Calculated properties

r2SCAN+rVV10 gives a C atom (in C7H13N2Ti; bonded to 3 H and N; one of 2 alike) of the adsorbed product of the step N-Ti(C5H5)(NMe2)2* + NH3 → N-Ti(C5H5)(NH2)(NMe2)* + HNMe2 (earlier: TiCp(NMe2)3 binds at N-H and loses NMe2 as HNMe2) on (111) face of TiN with NH filling all positions of the missing next nitrogen layer (coverage 1.08 × 10¹⁴ cm⁻²) (remark: an idealized termination; the product may have lower forms) a d_min(C–H) of 1.09 Å, a distance from C to its farthest bonded H neighbor of 1.10 Å, a C–N bond length of 1.45 Å and a z − z(top heavy atom of the adsorbate-free surface) of 3.2 Å.
PBEsol ΔSCF on r2SCAN+rVV10 geometries gives a C atom (in C2H3O2; bonded to 3 H and C) of the adsorbed product of the step OH* + AcOH → OAc* + H2O on SnO2(110) (rutile), hydroxylated, with 4.7 terminal OH/nm² and 4.7 bridging OH/nm² (coverage 0.78 × 10¹⁴ cm⁻²) (remark: not checked against measurements; the product may have lower forms) a chemical shift ΔE_b of the carbon 1s binding energy relative to carbon bonded to 3 hydrogen atoms and to carbon in AcOH vapour of -1.41 eV.